Calculated properties

O vacancy with added NH near the interface of Al2O3 on cation-terminated In0.5Ga0.5As(001), 0.1 Å into the In0.5Ga0.5As from interface 1, its upper cation-terminated (001) face against Al2O3
functional: HSE06 hybrid DFT
remark: one site in one model; includes a wider rearrangement of the stack; not checked against measurements
reaction energy for passivation exchanging atoms with gas-phase N2 and H2, Fermi level at mid-gap of In0.5Ga0.5As, exothermic negative: -0.67 eV
passivation reaction energy (negative if exothermic) from NH3, releasing H2 (Fermi level at mid-gap of In0.5Ga0.5As): 0.44 eV